Computed values

1. non-crystalline InGaZnO₄, In atom (bonded to 5 O; 2.80 Å from the defect) at an O vacancy holding two H (charge +2; as one H on metal and a hydroxyl; the missing O was bonded to 1 In and 2 Ga; nearest metals Ga at 1.9 Å, Ga at 2.1 Å, In at 2.3 Å, Zn at 2.9 Å and Zn at 3.1 Å): r2SCAN (remark: not checked against measurements; a learned potential made the glass; includes a lasting rearrangement of the glass; without the cell's charged background, about 0.2 eV higher per unit of positive charge; with the core hole its sign may differ) initial-state In 1s binding-energy shift (relative to its element's mean in the defect-free film) 0.26 eV, initial-state In 1s binding-energy shift (relative to the same atom without the defect) 0.00 eV
2. α-cristobalite SiO2(101) with 4.9 F per nm², etch step (*O)3SiF + H2O(g) → (*O)2SiF(OH) + *OH (H2O breaking the Si-O back bond), 1.63 nm² cell: transition-state theory on HSE06-D3(BJ)//r2SCAN+rVV10 with a ωB97M-V cluster correction (remark: r2SCAN+rVV10 missed its lab check on barriers) log10 of the rate of crossing the barrier in s⁻¹ (from the gas at 1 Torr, per free site, 25 °C) -15.6, log10 of the rate of crossing the barrier in s⁻¹ (from the gas at 1 Torr, per free site, 250 °C) -8.0, log10 of the rate of crossing the barrier in s⁻¹ (from the gas at 1 Torr, per free site, 600 °C) -3.8, log10 of the rate constant of crossing the barrier in s⁻¹ (from the adsorbed state, 25 °C) -10.2, log10 of the rate constant of crossing the barrier in s⁻¹ (from the adsorbed state, 250 °C) -1.0
3. bare amorphous HfO2, etch step *HfF + HF(g) → *HfF-F + H (on 1 O) (HF splitting its H-F bond; once the site has reacted with 1 HF), 1.19 nm² cell: r2SCAN+rVV10 (remark: one patch of a glass that a learned potential made) Bader charge of the reacting O atom at the transition state -1.35 e, Bader charge of the reacting Hf atom at the transition state 2.74 e, Bader charge of the reacting F atom at the transition state -0.77 e, Bader charge of the reacting H atom at the transition state 0.66 e
4. the reaction N2H4* → 2 NH2* on Ru(0001) precovered with 11.8 O per nm², 1.02 nm² cell: harmonic transition-state theory on r2SCAN+rVV10//rev-vdW-DF2 (remark: the same calculation in rev-vdW-DF2 missed its lab check on clean surfaces' barriers; the layer rearranges into a higher form than its reference, and a lower one may exist) log10 of the forward rate constant in s⁻¹ (200 °C) 2.9, log10 of the forward rate constant in s⁻¹ (300 °C) 4.6, log10 of the forward rate constant in s⁻¹ (400 °C) 5.8, log10 of the backward rate constant in s⁻¹ (300 °C, per site at unit coverages) -4.1